Calculated properties

quartz (silica) [P3₂21], defect pair of a fluorine-for-oxygen substitution and a hafnium-for-silicon substitution, defect charge of +1 | r2SCAN | net Bader charge of one oxygen atom located 4.8 Å from the centre of the defect: -1.61 e | net Bader charge of one oxygen atom located 6.0 Å from the centre of the defect: -1.61 e